Crystal  Symmetry  Case  Theory  Remark  Isotropic ¹³⁹La hyperfine coupling a [MHz]  Axial ¹³⁹La hyperfine coupling b (A∥ = a + 2b) [MHz]
hexagonal La2O3  P-3m1  Sn on La's site, charge -2, spin 1/2, about C1 symmetry, nucleus: La with 7 O at 2.32 to 2.81 Å, 4.03 Å from the atom with the most spin, mean of 2 alike  PBEsol on HSE06 geometries  this charge is never the stable one; the isotropic part lacks core polarization  19.0  2.47